rSCAN gives TeS3 (Im-3m, No. 229) a N(E) within ~0.2 eV of EF of 0.578 states/eV per atom.
DFT-PBE gives TaMoN2 (11-20) (P6_3/mmc, No. 194) (7.3 Å thick film) a N(E) within ~0.2 eV of EF of 0.639 states/eV per atom.